DFT results

[MACE-MPA-0 (machine-learned potential)] Ni2PClBr2, 2D slab, uniaxially strained in-plane by +1.5%, normal to a shortest lattice vector: strain energy per atom = 0.504 meV/atom, uniaxial stress (tension positive) = 0.384 N/m
[GGA-PBEsol] rutile-type RhO2, under uniaxial strain of +2.25% in the [110] direction, other dimensions fixed: nearest-neighbor distance averaged over all atoms = 1.956 Å, shortest O–neighbor distance in the first coordination shell = 1.937 Å, maximum distance from O to its first-shell neighbors = 1.983 Å
[rigid-ion Morse (force field)] monoclinic TiGeO4 in P21/c, uniaxial strain ε = -3% along [100]: volume per atom = 9.8 A^3/atom
[PET-OMat-S (machine-learned potential)] Ti2MoAlC2 in P63mc (remark: without LO-TO splitting): highest-frequency Γ mode without LO–TO splitting = 655 1/cm
[GGA-PBEsol] rhombohedral ordered Mg0.5Zn0.5O in R3m: unit cell dimension a = 3.234 Å, unit-cell edge length c = 15.71 Å, volumetric mass density = 4.260 g cm⁻³, nearest-neighbor distance averaged over all atoms = 1.969 Å, shortest Mg–neighbor distance in the first coordination shell = 1.965 Å, maximum distance from Mg to its first-shell neighbors = 1.977 Å
[r²SCAN] orthorhombic lead cadmium tin telluride Pb3CdSn2Te6 in Cmmm: volumetric mass density = 7.294 g cm⁻³, nearest-neighbor distance averaged over all atoms = 3.131 Å, unit cell dimension a = 6.433 Å, b lattice parameter = 19.13 Å, unit-cell edge length c = 6.426 Å, average of the 6 shortest interatomic distances from the Te site = 3.207 Å
[GGA-PBEsol] monoclinic zirconium titanium platinum silicide ZrTi6PtSi8 in Pm, at a pressure of 5 GPa: D(E) averaged from about 0.4 eV below to about 0.4 eV above E_F = 0.496 states/eV per atom
[GGA-PBEsol] tetragonal ordered Sc0.75Ga0.25N in P4/mmm, in the unit cell of Sc3InN4 (remark: without LO-TO splitting): highest-frequency Γ mode without LO–TO splitting = 609 1/cm
[GGA-PBE] cubic ordered AlSb0.25As0.75 in P-43m: directionally averaged hole effective mass (harmonic mean) = 0.192 m_0, G_Hill = 36.37 GPa, Young's modulus (Voigt–Reuss–Hill average) = 91.25 GPa, elastic constant C11 = 95.77 GPa, elastic constant C12 = 45.02 GPa
[GGA-PBEsol] Cd2CuO3 in Immm, +0.5% biaxial strain in the (100) plane: volume per atom = 12.1 A^3/atom
[GGA-PBEsol] orthorhombic ordered PbZr0.5Ti0.5O3 in Amm2, biaxially strained by +1.5% in the (001) plane: unit cell dimension a = 8.053 Å, b lattice parameter = 5.857 Å, unit-cell edge length c = 5.862 Å, volumetric mass density = 7.801 g cm⁻³, nearest-neighbor distance averaged over all atoms = 2.018 Å, shortest Pb–neighbor distance in the first coordination shell = 2.368 Å
[GGA-PBEsol] cubic BaSrMgReO6 in F-43m: D(E) averaged from about 0.2 eV below to about 0.2 eV above E_F = 0.394 states/eV per atom, spin polarization near E_F = 74.57 %, largest local magnetic moment (spin contribution) = 0.722 μB
[GGA-PBEsol] tetragonal calcium nickel phosphide CaNi2P2 in I4/mmm: D(E) averaged from about 0.2 eV below to about 0.2 eV above E_F = 0.426 states/eV per atom
[GGA-PBE] delafossite CuScO2 in R-3m (remark: doubtful): directionally averaged hole effective mass (harmonic mean) = 0.989 m_0
[GGA-PBEsol] hexagonal TaSiC2 in P63mc: formation energy from the elements = 0.09 eV/atom
[LDA] trigonal ordered Ge0.875Si0.125 in P3m1: theoretical lowest direct bandgap = 0.244 eV